Simulation summary

Q: What does PBEsol give for orthorhombic N5Sc3Y2 (space group Immm, orthorhombic)?
A: The polycrystalline shear modulus in the Voigt-Reuss-Hill approximation is 143.6 GPa and the polycrystalline Young's modulus (Hill) is 344.8 GPa.

Task: estimate the PBEsol result for the rhombohedral CNTi2 (11-20) surface (space group R-3m, rhombohedral) (4.5 Å film).
Answer: workfunction 3.87 eV